DFT results

Crystal, Symmetry, Case, Method, Result
tetragonal NaHgCdInTe4, "I-4, tetragonal", temperature: 300, r2SCAN, "c-axis phonon thermal conductivity κ_ph at T = 300 K (Boltzmann transport equation, r²SCAN meta-GGA) 0.53 W/m·K"
Zn2SiAs3, Imm2, -, r2SCAN, E_form -0.21 eV per atom